Task: estimate the HSE06-D3//r2SCAN+rVV10 result for ZrCp(NMe2)3 adsorbed on bare wurtzite ZnO(10-10) (associative (non-dissociative) adsorption at 0.54 nm⁻²) (remark: not checked against measurements; partly dissociated, with a bond stretched by over 18%).
Answer: binding energy to the surface (negative if bound) -3.18 eV

Q: What does r2SCAN with a full core hole give for an O atom (neighbours In at 2.08 Å (which has 5 O), In at 2.09 Å (5 O), In at 2.24 Å (6 O); 2.63 Å from the defect) at an O vacancy (charge +2; the missing O was bonded to 2 In and 1 Ga; nearest metals Ga at 2.1 Å, In at 2.3 Å, In at 2.4 Å, In at 3.4 Å and In at 3.6 Å) in a-InGaO (In:Ga = 2:1) (spectrum broadened by 1 eV, photon energies calibrated using the experimental ZnO peak) (remark: such values missed their lab check; a learned potential made the glass)?
A: The O K-edge absorption onset at a cross section of 0.25 Mb is 531.01 eV, the intensity-weighted mean energy of the O K-edge absorption (528–548 eV) is 538.04 eV, the photon energy of the 1st of 3 absorption maxima at the oxygen K edge is 533.2 eV, the E_peak (O K-edge XAS, 2nd of 3 peaks) is 537.7 eV and the energy of the 3rd of 3 absorption maxima at the oxygen K edge is 543.7 eV.